DFT results

WC gives the (110) surface of Ti2NbCN2 (space group I4mm) (6.4 Å film) an E_vac − EF of 3.00 eV. DFT (LDA) predicts that the (10-10) facet of ReB2-type RuB2 (space group P6_3/mmc, no. 194) (10.0 Å thick film) has an E_vac − EF of 5.25 eV. DFT-r2SCAN predicts that a (100) slab of Ni4Pt2Co3 (~11 Å thick, indexed on the ordered crystal's axes, outermost Ni replaced by Fe) has an E_vac − EF of 4.55 eV. DFT-r2SCAN predicts that the (110) facet of CrWB2 (space group I4_1md, no. 109) (4.3 Å thick film) has an E_vac − EF of 4.84 eV. r2SCAN+D3(BJ)-ATM predicts that the (110) facet of InY3Mg2 (space group P4/mmm, no. 123) (10.6 Å thick film) has an E_vac − EF of 3.77 eV. mBEEF predicts that the (10-11) facet of Ag2PtMg6 (space group P-3m1, no. 164) (14.7 Å thick film) has an E_vac − EF of 3.52 eV. DFT-HSE06 gives the (100) facet of Zn2Pd5Si (space group Pbam, no. 55) (10.7 Å thick film) an E_vac − EF of 4.42 eV. vdW-DF-cx gives the (101) facet of AgF2 (space group I4/mcm, no. 140) (6.1 Å thick film) an E_vac − EF of 7.21 eV.